First-principles data

r²SCAN, of the electrons alone predicts that BeB2S4 (P4_2/m) has an index of refraction (n) of 1.807 and a double refraction of 0.244.

r²SCAN, of the electrons alone, at long wavelengths predicts that CuNa2P (Cmcm) has an index of refraction (n) of 2.960 and a double refraction of 1.119.

r²SCAN, of the electrons alone, at long wavelengths gives RhAgS2 (C2/m) an index of refraction (n) of 3.809 and a double refraction of 0.332.

r²SCAN, of the electrons alone, at long wavelengths gives CaAlSiN3 (Cc) an index of refraction (n) of 2.097 and a double refraction of 0.044.

r²SCAN, of the electrons alone, at long wavelengths predicts that RbBO2 (Fd-3m) has an index of refraction (n) of 1.785 and a double refraction of 0.000.

r²SCAN, of the electrons alone, at long wavelengths predicts that NaLi3(SO4)2 (P3) has an index of refraction (n) of 1.521 and a double refraction of 0.005.

r²SCAN, of the electrons alone, at long wavelengths predicts that ScRbO2 (P6_3/mmc) has an index of refraction (n) of 1.940 and a double refraction of 0.120.

r²SCAN, of the electrons alone, at long wavelengths gives 2H-CdI2 an index of refraction (n) of 2.120 and a double refraction of 0.254. When CdI2 (phase not stated) is measured, the refractive index is 2.7 (at 600 nm) and the size of the birefringence is 0.3 (single crystal, at 400 nm, approximate, uniaxial negative, near absorption threshold).